Calculated properties

crystal; system; method; remark; nuclear quadrupole coupling constant C_Q of ¹⁷O [MHz]; η (EFG)
amorphous In-Ga-Zn oxide (In:Ga:Zn = 5:1:6); "O atom (bonded to 1 In and 3 Zn; 3.64 Å from the defect) at interstitial H (charge +1; as a hydroxyl; nearest metals Zn at 2.6 Å, Zn at 2.6 Å, In at 2.6 Å, Zn at 2.8 Å and Zn at 2.8 Å)"; DFT-r2SCAN; "such values missed their lab check; a learned potential made the glass; includes a lasting rearrangement of the glass"; -2.45; 0.33